Simulation summary

crystal	case	theory	bond distance of the new C-In bond in the product state [Å]	bond distance of the new Br-N bond in the product state [Å]
clean (10-10) surface of InN	reaction CBr4(g) → CBr3* + Br* (dissociative adsorption; CBr3 goes to the In atom and Br to the N atom) at two bonded surface atoms (bare In and bare N), 1.61 nm² simulation cell	r²SCAN+rVV10	2.24	1.95